r²SCAN+rVV10 run on w-Al0.67Sc0.33N(0001) capacitor (Pt(111) electrodes, shorted, V = 0), 8 cation planes thick, ordered alloy with zigzag chains of the rarer cation, fcc Pt strained to fit the film, abrupt single-domain model, with Mo in place of the metal of the electrode's first plane at its top interface, polarized away from the top interface, at the interface that the polarization points away from (remark: not checked against measurements; an electrode reconstructed) finished: surface density of contacts between the film's N and the electrode's Mo = 25.3 per nm², shortest N(film)–Mo(electrode) distance = 2.25 Å, average N(film)–Mo(electrode) contact distance = 2.32 Å, surface density of contacts between the film's Al and the electrode's Mo = 14.5 per nm², shortest Al(film)–Mo(electrode) distance = 2.64 Å, average Al(film)–Mo(electrode) contact distance = 2.86 Å